First-principles data

At the HSE06 level, Pb substituting for In (site 2 of 6) in In3GaP4 (R3m) (1 in 18) (remark: doubtful) shows a net spin moment of the cell of 0.500 μB and a largest spin moment on one atom of 0.062 μB.
According to r2SCAN, the Bi(Po) defect in La2S2Po (P-3m1, #164) (Bi doping level: 16.7%) has a net spin moment of the cell of 1 μB and a largest spin moment on one atom of 0.295 μB.